[RPBE//rev-vdW-DF2] the reaction CH3OH* → CH3O* + H* on Ir(211) precovered with 1.6 (Cp) per nm², 1.82 nm² cell (remark: not checked against measurements): surface reaction energy ΔE, each adsorbate in its own cell = -0.71 eV
[DD-PBE0 on HSE06 geometries] wurtzite GaN, substitutional Al impurity at the Ga site paired with a substitutional B impurity at the Ga site, charge +1, spin 1/2, about Cs symmetry, nucleus: N with 1 Al at 1.89 Å and 2 Ga at 1.94 Å, with the most spin: isotropic part of the nitrogen-14 hyperfine tensor = 26.1 MHz, ¹⁴N anisotropic hyperfine constant b (A∥ = a + 2b) = 36.4 MHz, ¹⁴N quadrupole coupling constant e²qQ/h = 4.72 MHz, net unpaired spin inside the atomic Voronoi polyhedron = 0.789 electrons
[transition-state theory on r2SCAN+rVV10 with PBEsol's prefactor] a single Al adatom at an A step (with a square microfacet) of Rh(111) (remark: this method missed its lab check on barriers; the slab's magnetism may be an artefact): hop frequency per pathway along the bottom of the step at 25 °C = 420 s⁻¹, hop frequency per pathway along the bottom of the step at 100 °C = 47000 s⁻¹, hop frequency per pathway along the bottom of the step at 250 °C = 1e+07 s⁻¹, hop frequency per pathway along the bottom of the step at 400 °C = 2.1e+08 s⁻¹
[HSE06 on r2SCAN+rVV10 geometries] layered hexagonal (held flat) AlN with Mg on 12.5% of the cation sites and Zr on 12.5% of the cation sites, with the dopants filling adjacent basal planes in turn, stress-free, Al36Mg6Zr6N48 cell (remark: not checked against measurements): valence band top measured from that of the wurtzite phase, using anion alignment = 0.22 eV, E_CBM − E_CBM(wurtzite), aligned at the anions = 0.59 eV
[HSE06-D3(BJ)//r2SCAN+rVV10] fivefold site of GaF₃(01-12), ligand transfer F* + Ga(CH3)3 → CH3* + GaF(CH3)2, which hands CH3 to a top Ga atom (originally bonded to 5 F), 2.01 nm² cell (remark: r2SCAN+rVV10 missed its lab check on barriers; a more strongly bound state lies off this path; no saddle was found): overall barrier including desorption (largest rise from any state to a later one) = 2.14 eV
[LAK on r2SCAN geometries] non-crystalline In–Ga–Zn oxide with [In]:[Ga]:[Zn] = 2:1:3, O atom (bonded to 1 In, 1 Ga and 2 Zn; 2.82 Å from the defect) at an O vacancy holding one H (charge -1; as H on metal; the missing O was bonded to 2 In and 1 Ga; nearest metals Ga at 2.0 Å, In at 2.4 Å, In at 2.4 Å, Zn at 3.1 Å and Ga at 3.1 Å) (remark: such values missed their lab check; a learned potential made the glass; it may ionize in a larger cell; metals trap two of the electrons, and in HSE06 such forms are almost never as stable as charge +1; includes a lasting rearrangement of the glass): nuclear quadrupole coupling constant C_Q of ¹⁷O = -2.27 MHz
[r²SCAN] Ru₂Al₃ (No. 139), vacancy-mediated Ag diffusion, on Al's site, paired with a vacancy of Al: QTAIM (Bader) net atomic charge of Ag at the saddle point = -0.98 e, magnetic moment of Ag at the transition state = 0 Bohr magnetons, defect relaxation volume in the saddle-point configuration = -2.3 Å^3, shortest Ag–Al separation in the transition-state geometry = 2.50 Å, shortest Ag–Ru separation in the transition-state geometry = 2.67 Å
[rev-vdW-DF2] amorphous SiO2 with 4.1 OH per nm², band of the N-C stretch of CH2 bonded to C and N (mixed with the N-C stretch of CH3 bonded to N; one mode per cell) at the reacting site before the step O-H* + (O)2Hf(NEtMe)2* → (O)3Hf(NEtMe)* + HNEtMe (earlier: Hf(NEtMe)4 binds at O-H and loses NEtMe as HNEtMe, then the grafted group loses NEtMe as HNEtMe to another O-H), 1.5 nm² cell (remark: one small patch, and a learned potential made the glass): average length of the stretching bonds = 1.470 Å
[PBE0-D3(BJ)//ωB97X-D3(BJ)] product complex of the gas-phase ligand metathesis MoF₅ + Al(N(CH₃)₂)3 → Mo(N(CH₃)₂)F₄ + Al(N(CH₃)₂)2F, doublet (remark: not checked against measurements): enthalpy relative to the separated reactants at 298 K = -323.0 kJ mol⁻¹
[DD-PBE0 on HSE06 geometries] baddeleyite (ZrO₂), substitutional N impurity at the O site paired with a substitutional Nb impurity at the Zr site, charge -1, spin 1/2, on the O site with 4 Zr at a mean 2.21 Å, about C1 symmetry: total nitrogen spin population = 0.01 electrons, total niobium spin population = 0.76 electrons, total oxygen spin population = 0.17 electrons, total zirconium spin population = 0.07 electrons
[rev-vdW-DF2] SiH₃N(CH₃)₂/Si-terminated CoSi₂(111) with an Cl precoverage of 9.0 nm⁻², 1.12 nm² cell (remark: this method missed its lab check on clean surfaces; the surface itself rearranges; may include a further rebuilding of the surface): adsorption energy ΔE_ads (exothermic negative) = -0.41 eV
[r2SCAN+rVV10] (110) surface of tantalum carrying 3.3 F per nm² on the terrace, etch step *TaF3 + *F → TaF4(g) (the Ta is an adatom, and takes F from the terrace), 1.23 nm² cell: QTAIM charge of the reacting F atom in the transition state = -0.73 e
[RPBE at r2SCAN's lattice] ferroelectric orthorhombic HfO₂, substitutional Mg impurity at the Hf site paired with a substitutional Si impurity at the Hf site, charge -3, C1 symmetry, local vibrational mode: the 2nd highest of 2, mainly a stretch of O-Si (remark: its lab check passed, but had no case like this; may lie within the host's longitudinal optical band): harmonic frequency ω = 776 cm⁻¹
[r²SCAN] zinc-blende InP (No. 216), substitutional Mg impurity at the In site paired with antisite P on the In sublattice, charge +1, Cs symmetry, local vibrational mode: the 12th highest of 12 found about its light atoms, in a phonon gap (remark: its lab check passed, but had no case like this; further local modes may be missing): harmonic frequency ω = 188 cm⁻¹
[r2SCAN+rVV10//rev-vdW-DF2] splitting of adsorbed PH₃ into adsorbed PH₂ and one hydrogen adatom on the silicon-terminated (10-11) plane of hexagonal MoSi₂ (remark: not checked against measurements; the surface itself rearranges): surface reaction energy ΔE, each adsorbate in its own cell = -1.07 eV
[LAK on r2SCAN geometries] amorphous indium zinc oxide with an atomic In:Zn ratio of 1:1, O atom (bonded to 3 In and 1 Zn; 3.26 Å from the defect) at an O vacancy holding one H (charge -1; as H on metal; the missing O was bonded to 1 In and 2 Zn; nearest metals Zn at 1.8 Å, In at 2.4 Å, Zn at 2.4 Å, In at 3.4 Å and Zn at 3.7 Å) (remark: such values missed their lab check; a learned potential made the glass; it may ionize in a larger cell; metals trap two of the electrons, and in HSE06 such forms are almost never as stable as charge +1; the sign means little, as η is near 1): nuclear quadrupole coupling constant C_Q of ¹⁷O = 2.48 MHz
[ωB97M-V/SMD//B3LYP-D4] the aqueous cleavage of the In-O bond of In(OH)2(H2O)-OIn(OH)2(H2O) (a cluster model of In2O3) by H2O2 (keeping its O-O bond), 3 further explicit waters, etchant at 1 mol/L, a path on which the metal first binds the new group (remark: this method missed its lab check; includes the metal's uptake of water; the metal may hold too few waters; forms with a further bridge, which can be much lower, were left out): G(reactant complex) − G(separated reactants) at 25 °C = -50.1 kJ mol⁻¹, Gibbs free energy of the first transition state (In-O bond formation and H transfer) relative to the separated reactants at 25 °C = -26.1 kJ mol⁻¹, G(intermediate) − G(separated reactants) at 25 °C (bond intact, new non-aqua ligand on the metal) = -53.0 kJ mol⁻¹, ΔG_TS2 relative to the free reactants (In-O breaking, T = 25 °C) = -14.6 kJ mol⁻¹, ΔG of the product complex vs. separated reactants (25 °C) = -22.9 kJ mol⁻¹
[ωB97M-V/SMD//B3LYP-D4 with no outer waters] conversion of [Ge(H₂O)₄]²⁺ to dissolved [Ge(C₂O₄)(H₂O)] in water with uptake of one C₂O₄²⁻ and loss of 3 H₂O, ligand, in any protonation state: oxalate (remark: this method missed its lab check; the method's mean absolute error on like measurements is 9.3 log units): log stability constant (log₁₀ K) at 25 °C = 27.8, standard Gibbs free energy change for the reaction at 25 °C = -158.7 kJ mol⁻¹
[LAK on r2SCAN geometries] non-crystalline In–Ga–Zn oxide with [In]:[Ga]:[Zn] = 2:1:2, metal with a share of the trapped electrons at an O vacancy (charge 0) (remark: such values missed their lab check, which had only other elements; a learned potential made the glass; some sites may ionize in a larger cell): site-averaged magnitude of C_Q for ¹¹⁵In (20 sites with In in that position) = 206 MHz, ¹¹⁵In nuclear quadrupole coupling constant C_Q (absolute value, minimum over 20 indium sites) = 61 MHz, upper end of the range of ¹¹⁵In C_Q magnitudes at 20 indium sites = 374 MHz, standard deviation (1σ) of the magnitude of the ¹¹⁵In quadrupolar coupling constant C_Q over 20 In sites = 91 MHz, site-averaged magnitude of C_Q for ¹¹⁵In coordinated to 3 O (3 sites) = 316 MHz, site-averaged magnitude of C_Q for ¹¹⁵In coordinated to 4 O (12 sites) = 201 MHz
[r2SCAN+rVV10] individual niobium atom on otherwise adsorbate-free silicon (100) with rows of buckled dimers forming a p(2×2) structure (remark: this method missed its lab check on metal adatoms): energy change on adsorbing an isolated atom on the surface (negative if bound) = -5.746 eV
[r2SCAN with a full core hole] non-crystalline In–Ga–Zn oxide with [In]:[Ga]:[Zn] = 10:1:1, O atom (neighbours Ga at 2.03 Å (which has 5 O), In at 2.11 Å (6 O), In at 2.16 Å (6 O)), defect-free, quenched sample 6, rearranged to a lower form, 1 eV broadening, energy scale calibrated to ZnO's measured peak (remark: not checked against measurements; a learned potential made the glass): O K-edge absorption intensity at the top of peak 1 of 5 (as a cross section) = 1.20 Mb, O K-edge absorption cross section at the 2nd of 5 peaks = 0.67 Mb, oxygen K-edge X-ray absorption cross section at peak 3 of 5 = 0.51 Mb, σ_abs at the 4th of 5 O K-edge maxima = 0.52 Mb, σ_abs at the 5th of 5 O K-edge maxima = 0.46 Mb
[HSE06 on r2SCAN geometries] amorphous indium zinc oxide with an atomic In:Zn ratio of 1:5, O atom (bonded to 4 Zn at 1.90 to 2.06 Å), defect-free, quenched sample 6 (remark: such values missed their lab check; a learned potential made the glass): nuclear quadrupole coupling constant C_Q of ¹⁷O = -2.68 MHz
[r²SCAN] non-crystalline In–Ga–Zn oxide with [In]:[Ga]:[Zn] = 1:3:6, Zn atom (bonded to 4 O; 3.72 Å from the defect) at interstitial H (charge -1; as H on metal; nearest metals Ga at 1.6 Å, Ga at 2.0 Å, Ga at 2.9 Å, In at 3.0 Å and Zn at 3.3 Å) (remark: such values missed their lab check; a learned potential made the glass; usually not the lowest form at this charge): zinc-67 quadrupolar coupling C_Q = -15.9 MHz, η_Q = 0.45
[LAK on r2SCAN geometries] InGaZnO₄ (amorphous, low density, 5.53 g/cm³), Zn atom (neighbours O at 1.87, 1.92 and 1.98 Å; nearest metal In at 2.68 Å; 2.61 Å from the defect) at an O vacancy holding one H (charge 0; as H on metal; the missing O was bonded to 2 In, 1 Ga and 1 Zn; nearest metals Ga at 1.8 Å, In at 2.0 Å, In at 2.5 Å, Zn at 2.6 Å and In at 3.2 Å) (remark: not checked against measurements; a learned potential made the glass; the isotropic part lacks core polarization; this form is never the stable one in HSE06): isotropic HFCC of ⁶⁷Zn = 77.0 MHz, principal ⁶⁷Zn HFCC (smallest in magnitude) = 64.0 MHz, intermediate-magnitude principal value of the ⁶⁷Zn hyperfine tensor = 70.0 MHz, largest-magnitude ⁶⁷Zn A-tensor principal component = 98.0 MHz